Mg5ZnSe2Te4 (P3m1) / r²SCAN+SOC / ΔEf -1.08 eV/atom
AuRhTi4 (P4/mmm, #123) / GGA-PBEsol (remark: without LO-TO splitting) / highest Γ-point phonon frequency 327 1/cm
MnCo5Sb (P4/mmm) / GGA-PBEsol / minimum optical phonon frequency ω_min at the Γ point (imaginary modes negative) 123.8 1/cm
In6P5As (Pmm2, #25) / r²SCAN / ΔEf -0.38 eV/atom
Ag3Cs3Sb2 (R-3m, #166) / r²SCAN+D3(BJ)-ATM+SOC / calculated band gap Eg 1.51 eV
BiPd3 (Pmmn, #59) / PET-MAD-S 1.6 (machine-learned potential) / minimum optical phonon frequency ω_min at the Γ point (imaginary modes negative) 58.92 1/cm
B1 LaP / PET-OMAD-S (machine-learned potential) / longitudinal wave speed cL in a polycrystal 4.247 km/s / transverse acoustic velocity vT in polycrystalline form 1.961 km/s / Debye temperature from elastic wave velocities 219.4 K
AlBa3O4F (I4/mcm, #140) / SevenNet-0+D3(BJ) (machine-learned potential) / single-crystal elastic constant C44 33.94 GPa / isotropic Poisson ratio (VRH) 0.319 / longitudinal wave speed cL in a polycrystal 4.736 km/s / transverse acoustic velocity vT in polycrystalline form 2.444 km/s / Debye temperature from elastic wave velocities 317.0 K
OsCsF6 (R-3, #148), -1.5% uniaxial strain along [1-100] / r²SCAN0 / calculated band gap Eg 5.03 eV
Ni6Ru3WMo2 (C2/m, #12) / GGA-PBEsol / volume per atom 12.3 Å^3/atom
Ta2TiSi3C6 (P3m1) / MACE-MPA-0 (machine-learned potential) / compression modulus 163 GPa
CaAg3Au2 (Imm2) / r²SCAN / volume per atom 19.8 Å^3/atom
InLaO3 (P63/mmc, #194) / r²SCAN / lattice parameter a 3.836 Å / cell parameter along the c axis 12.33 Å / mass per unit volume 6.377 g/cm^3 / average nearest-neighbor distance ⟨dNN⟩ 2.176 Å / shortest In nearest-neighbour distance 2.077 Å / maximum first-shell In–neighbour separation r_max 2.215 Å
MoGeO2 (C2/m, #12) / r²SCAN / lattice parameter a 4.851 Å / lattice parameter b 2.803 Å / cell parameter along the c axis 7.108 Å / mass per unit volume 7.077 g/cm^3 / average nearest-neighbor distance ⟨dNN⟩ 2.106 Å / β (conventional cell) 103.1 °
Pd2GeSb (Pmc21, #26) / GGA-PBEsol / Debye temperature from elastic wave velocities 234.3 K
CoW (Pmma, #51), +0.75% biaxial strain in the (001) plane / PET-MAD-S 1.6 (machine-learned potential) (remark: without LO-TO splitting) / highest Γ-point phonon frequency 273 1/cm